Simulation summary

When NaTlS5 (space group Cm) is calculated with r²SCAN, the mean distance from the Na site to its 10 nearest neighbours is 3.383 Å.